Sr₉Te₂Se (C2/m) / DFT (r2SCAN) / V/N: 48.1 Å³ per atom
Zr₃In (I4/mmm) / PET-MAD-S 1.6 (machine-learned potential) / lowest optical-branch frequency at the BZ center (negative for an imaginary mode): 119.4 cm-1
ZnSr₂TeO₆ (C2/m) / DFT (PBEsol) / electron effective mass: 0.38 m_0
Pt₈B₃C (P4/mmm) / OFR2 / density of states within about 0.4 eV of the Fermi energy: 0.330 states/eV per atom